Calculated properties

- MnP-type NiSi(010) / 3.5 N atoms nm⁻² / MnP-type NiSi(010), bottom-to-top order, close-packed directions parallel: r2SCAN meta-GGA (remark: an idealized interface) mean Bader partial charge of N in the interlayer -2.21 e, shortest nitrogen-silicon distance 1.76 Å, shortest nitrogen-nickel distance 1.87 Å
- amorphous phase of In-Ga-Zn-O with 2:1:1 cation stoichiometry, Zn atom (bonded to 3 O; 2.84 Å from the defect) at interstitial H (charge +1; as a hydroxyl; nearest metals In at 2.6 Å, In at 2.7 Å, In at 2.7 Å, Zn at 2.8 Å and Ga at 3.2 Å): LAK on r2SCAN geometries (remark: such values missed their lab check; a learned potential made the glass) ⁶⁷Zn quadrupole coupling C_Q (eQV_zz/h) 60.9 MHz
- low-density amorphous InGaZnO4 (4.75 g/cm³), O atom (bonded to 1 In, 1 Ga and 1 Zn at 1.82 to 2.13 Å), pristine structure from quench run 4: HSE06 on r2SCAN geometries (remark: such values missed their lab check; a learned potential made the glass) ¹⁷O quadrupolar coupling constant C_Q 5.60 MHz
- Ru (0001), bare, reaction MoCl5 → MoCl4* + Cl* at a full inhibitor layer of 3-hexyne (bound by hexyne → C6H9* + ½ H2; 3.2 per nm²), less one molecule per cell,, 1.57 nm² periodic slab, gas held at 10 Pa: transition-state theory on rev-vdW-DF2//r2SCAN+rVV10 (remark: not checked against measurements; an unconfirmed saddle; its electronic state is in doubt; with estimated vibrations) log10 of the net rate per site in s⁻¹ at 250 °C, ignoring competing reactions 4.1, log10 of the net rate per site in s⁻¹ at 400 °C, ignoring competing reactions 4.1, log10 of the net rate per site in s⁻¹ at 550 °C, ignoring competing reactions 4.0
- Ga in place of one Nb atom 4.6 Å below the Nb(110) surface: rev-vdW-DF2 Δz of Ga from the topmost clean-surface atoms (positive outward) -4.57 Å, off-site relaxation distance of gallium 0.01 Å, minimum Ga–Nb interatomic distance 2.85 Å, AIM atomic charge q_Ga -0.69 e, maximal displacement magnitude among host atoms 0.06 Å
- the gas-phase ligand exchange Si(CH3)4 + AlCl3 → SiCl(CH3)3 + Al(CH3)Cl2: transition-state theory with Eckart tunneling on ωB97M-V//ωB97X-D3(BJ) (remark: not checked against measurements) log10 of the bimolecular rate constant in cm³/(molecule·s) at 100 °C (high-pressure limit) -28.8, log10 of the bimolecular rate constant in cm³/(molecule·s) at 200 °C (high-pressure limit) -25.8, log10 of the bimolecular rate constant in cm³/(molecule·s) at 300 °C (high-pressure limit) -23.8, log10 of the bimolecular rate constant in cm³/(molecule·s) at 400 °C (high-pressure limit) -22.3
- regular Si-Si bond with added NH near the interface of Si4O5N2 on Si(001), 1.0 angstroms inside the silicon from interface 1: HSE06 hybrid DFT (remark: one site in one model; shallow levels aren't counted; a lower structure may be missing) stable charge state throughout the Si band gap 0.00 e
- Ag in Fm-3m, cubic, pair of substitutional In and Pd atoms on the Ag sublattice, supercell size: 108 sites: r2SCAN meta-GGA (remark: this method missed its lab check on indium's pairs in Cu and Ag) binding energy (most stable structure identified, positive for attraction and negative for repulsion) 0.110 eV
- amorphous Al2O3 with 7.2 OH groups/nm², surface Al atom (bonded to 4 O; 2.9 Å below the adsorbate-free surface's top heavy atom) beside reacted CF2 (turned into CH2F2O (with H2O from the slab, with no bond to the surface)), adsorption density 0.90 nm⁻²: r2SCAN+rVV10 (remark: one small patch, and a learned potential made the glass; the surface is metastable, as it has a lower form; other products may be lower) shortest Al–O bond length 1.74 Å, longest Al-O bond distance 1.82 Å
- amorphous Si3N4 with 4.3×10¹⁴ cm⁻² NH2 and 4.3×10¹⁴ cm⁻² NH, reaction Mo(PhEt)2 → Mo(PhEt)* + PhEt (Mo(PhEt)2 = bis(ethylbenzene)molybdenum) at a full inhibitor layer of butanal (bound by butanal → C4H8O*; 0.9 per nm²), 1.16 nm² periodic slab, gas held at 10 Pa: transition-state theory on r2SCAN+rVV10 (remark: not checked against measurements; crowded by its periodic images; from a constrained structure, not a true saddle; its edge-sharing tetrahedra may be unusually reactive; one patch of a glass that a learned potential made; the separated products may be too high; the slab has a lower form; with estimated vibrations) log10 of the net rate per site in s⁻¹ at 150 °C, ignoring competing reactions -13.5, log10 of the net rate per site in s⁻¹ at 250 °C, ignoring competing reactions -10.3, log10 of the net rate per site in s⁻¹ at 350 °C, ignoring competing reactions -8.2
- Cu in Fm-3m, interstitial Cl, most stable site, Cl next to 6 Cu, Cl taken from Cl2 gas: PBEsol on rescaled r2SCAN geometries (remark: not checked against measurements; the small cell strains the interstitial, raising its energy) solution energy without ZPE correction 4.08 eV, dissolution energy with r2SCAN zero-point correction 4.11 eV
- amorphous phase of In-Ga-Zn-O with 5:1:3 cation stoichiometry, In atom (with a share of the trapped electrons; neighbours O at 2.09, 2.12 and 2.24 Å; nearest metal In at 2.98 Å; 1.62 Å from the defect) at an O vacancy (charge 0; the missing O was bonded to 2 In, 1 Ga and 1 Zn; nearest metals In at 1.6 Å, In at 2.0 Å, Zn at 2.5 Å, Ga at 2.8 Å and Zn at 3.6 Å): HSE06 ΔSCF on r2SCAN geometries (remark: not checked against measurements; a learned potential made the glass) ΔEB(In 3d) with respect to the pristine-film In average -0.62 eV
- isolated Mn atom on substrate-free 1T-ZrS2 single layer with a cross-layer S vacancy pair on nearest-neighbour top and bottom sites: HSE06+rVV10 on r2SCAN+rVV10 geometries (remark: the same calculation in r2SCAN+rVV10 missed its lab check; includes a lasting relaxation of the sheet; the empty opening is metastable) adsorption energy at the most stable site, relative to the isolated atom (positive = bound) 2.47 eV, ΔETS for atom permeation, referenced to the gas-phase atom -0.71 eV, energy change from an adatom on the pristine sheet to the most stable site -0.14 eV, energy relative to an adatom on the pristine sheet at the transition state for passing through 1.62 eV
- hydrogenated a-SiCN containing 39 atom % H (Si36N22C28H54 supercell), one H2O molecule: transition-state theory on PBE0-D3(BJ) on r2SCAN+rVV10 geometries (remark: not checked against measurements; the glass is a bond-switching model; may hold only below about 10^3 Pa; for the intact gas, which may also react with the glass; uncertain by an order of magnitude or more; a real film may be far more permeable) log₁₀[P/(mol m⁻¹ s⁻¹ Pa⁻¹)] for the dilute gas at 25 °C, 5-cell median -16.5
- amorphous In2O3, In atom (bonded to 5 O; 3.61 Å from the defect) at an O vacancy (charge +2; the missing O was bonded to 4 In; nearest metals In at 2.3 Å, In at 2.5 Å, In at 2.5 Å, In at 2.6 Å and In at 3.1 Å): LAK on r2SCAN geometries (remark: such values missed their lab check, which had only other elements; a learned potential made the glass) indium-115 quadrupolar coupling C_Q -213 MHz
- cyclo[C(CH2CH3)CH2CH2CHCHCH]* + * → cyclo[C(CH2CH3)CH2CHCHCHCH]* + H* over Mo(321): rev-vdW-DF2 (remark: this method missed its lab check) intrinsic activation energy of the surface step, from the adsorbed reactant 0.43 eV, transition-state energy relative to the gas-phase reactant -2.55 eV
- first transition state in the aqueous cleavage of the Sn-O bond of Sn(OH)3-OSn(OH)2CH3 (a cluster model of a tin-oxo resist) by H2O2 (keeping its O-O bond), 3 further explicit waters, etchant at 1 mol/L, a path on which the metal first binds the new group; at this point: Sn-O forms: ωB97M-V/SMD//B3LYP-D4 Sn-O WBO (bond to leaving group) 0.41, IAO partial charge of the central Sn 1.96 e, charge of the departing O atom in the intrinsic atomic orbital basis -0.85 e, Wiberg bond order of the Sn–O bond being formed 0.04
- w-AlN with 4.17% As on the anion sublattice, Al48N46As2 periodic cell, no epitaxial constraint, relaxed lattice, free of domain walls: DFT-LDA (remark: not checked against measurements) e33 1.55 C m⁻², e31 -0.57 C m⁻², e15 -0.34 C m⁻², e31,f piezoelectric coefficient of a substrate-clamped film -1.01 C m⁻²
- amorphous In-Ga-Zn oxide (In:Ga:Zn = 1:3:2), Zn atom (bonded to 4 O; to 5 O without the defect; 2.32 Å from the defect) at an O vacancy holding two H (charge 0; as two H on metals; the missing O was bonded to 1 In, 1 Ga and 2 Zn; nearest metals Zn at 1.7 Å, Ga at 1.9 Å, Zn at 2.3 Å, In at 2.4 Å and Zn at 3.5 Å): r2SCAN meta-GGA (remark: such values missed their lab check; a learned potential made the glass) ⁶⁷Zn quadrupole coupling C_Q (eQV_zz/h) 27.6 MHz, EFG tensor asymmetry 0.74
- complexation equilibrium [FeF(H2O)5]²⁺ + F⁻ ⇌ [FeF2(H2O)4]⁺ + H2O in water: PBE0-D3(BJ)/SMD//B3LYP-D4 with no outer waters (remark: the same calculation in ωB97M-V/SMD missed its lab check; the method's mean absolute error on like measurements is 8.8 log units) log10 of the stability constant at 25 °C 22.7
- NbSi2 in P6222, free-standing 0.66 nm thick (0001) film, 3 atomic layers, 300 K, current along [10-10]: PBEsol + non-self-consistent spin-orbit coupling on rescaled r2SCAN geometries (remark: not checked against measurements) ballistic-limit G/W (chemical potential shift Δμ = -0.2 eV) 5.14 G₀/nm, ballistic-limit G/W (chemical potential shift Δμ = -0.1 eV) 4.38 G₀/nm, ballistic-limit G/W (chemical potential shift Δμ = +0.1 eV) 4.93 G₀/nm, ballistic-limit G/W (chemical potential shift Δμ = +0.2 eV) 4.70 G₀/nm
- a-In-Zn-O (cation ratio In:Zn = 1:3), O atom (bonded to 1 In and 3 Zn; 3.37 Å from the defect) at interstitial H (charge +1; as a hydroxyl; nearest metals Zn at 2.1 Å, Zn at 2.4 Å, In at 2.6 Å, In at 2.7 Å and Zn at 2.7 Å): HSE06 on r2SCAN geometries (remark: such values missed their lab check; a learned potential made the glass; includes a lasting rearrangement of the glass) ¹⁷O quadrupolar coupling constant C_Q -2.27 MHz
- clean (-111) face of ZrO2 in the monoclinic phase, C atom (in C9H24HfN3; bonded to 3 H and N; one of 3 alike) of the adsorbed product of the step Hf(NEtMe)4 → Hf(NEtMe)3* + NEtMe*, adsorption density 0.75 nm⁻²: PBEsol ΔSCF on r2SCAN+rVV10 geometries (remark: not checked against measurements; the product may have lower forms) C 1s core-level shift relative to C bonded to 3 H and one N in gas-phase Hf(NEtMe)4 -0.17 eV
- gas-phase dissociative electron attachment e⁻ + Ni(CO)2(NCMe) → Ni(CO)2⁻ + MeCN, NCMe: acetonitrile: ωB97M-V//ωB97X-D3(BJ) (remark: not checked against measurements; the double hybrid and the other functionals disagree) thermochemical threshold Eth(0 K) 0.43 eV
- gas-phase dissociative ionization e⁻ + Ir(hfac)(CO)2 → Ir(hfac)(CO)⁺ + CO + 2 e⁻, hfac: hexafluoroacetylacetonato: PBE0-D3(BJ)//ωB97X-D3(BJ) (remark: not checked against measurements) thermochemical threshold Eth(0 K) 11.44 eV
- gas-phase dissociative ionization e⁻ + GaMe2(NHtBu) → GaMe(NHtBu) + CH3⁺ + 2 e⁻: PBE0-D3(BJ)//ωB97X-D3(BJ) (remark: not checked against measurements) thermochemical threshold Eth(0 K) 13.13 eV
- gaseous SeS2, name: selenium disulfide: CCSD(T)//ωB97X-D3(BJ) vertical ionization potential 9.53 eV, adiabatic electron affinity (AEA) 2.60 eV
- a free-standing (101) film of 6 cation layers cut from rutile (P42/mnm) SnO2, with 1 HF taken up on each face per 27 Å² cell: one-shot HSE06 on r2SCAN+rVV10 orbitals and geometries (remark: this method missed its lab check; sensitive to the arrangement of H; the k-mesh can miss a band edge) ionization energy from the bulk VBM averaged over both surfaces 9.28 eV
- a free-standing (110) film of 8 cation layers cut from polar orthorhombic (Pca21) HfO2, polar axis c, with 1 × (O replaced by 2 F) on each face per 36 Å² cell: one-shot HSE06 on r2SCAN+rVV10 orbitals and geometries (remark: not checked against measurements) surface energy (mean of both faces, relative to the crystal and free HF and H2O at 0 K) 0.30 J m⁻², total energy referenced to the monoclinic (P21/c) bulk crystal and isolated HF and H2O at T = 0 K 158.8 meV per cation, polymorph energy of the bulk from which the slab was cut, measured from the monoclinic (P21/c) bulk 71.9 meV per cation, ΔE per O → 2 F exchange vs. the bare slab (HF in, H2O out, negative if favorable) -3.112 eV, ionisation potential shift relative to the clean slab (measured from the bulk valence band maximum, averaged over the two faces) 2.16 eV
- amorphous In-Ga-Zn oxide (In:Ga:Zn = 5:1:6), O atom (bonded to 1 In, 1 Ga and 1 Zn; 3.42 Å from the defect) at interstitial H (charge +1; as a hydroxyl; nearest metals Zn at 2.3 Å, In at 2.4 Å, In at 2.5 Å, Zn at 2.6 Å and In at 3.0 Å): r2SCAN meta-GGA (remark: such values missed their lab check; a learned potential made the glass) ¹⁷O quadrupolar coupling constant C_Q 4.97 MHz, EFG tensor asymmetry 0.29
- Si-Si dimer bond cleavage step of silicon etching by aqueous OH⁻ (modeled at SiH-Si in a cage of nine Si atoms cut from Si(100) and capped with H), 3 added explicit waters, c(etchant) = 1 mol/L, along the associative path: B3LYP-D4/C-PCM (remark: this method missed its lab check) free energy difference at 25 °C between the two points that fix the ωB97M-V barrier (upper minus lower) 60.4 kJ/mol
- diamond cubic Si in Fd-3m, interstitial B: r2SCAN meta-GGA (remark: may be far off, from a poor partition) QTAIM charge of the B atom with the defect in the -1 charge state -2.08 e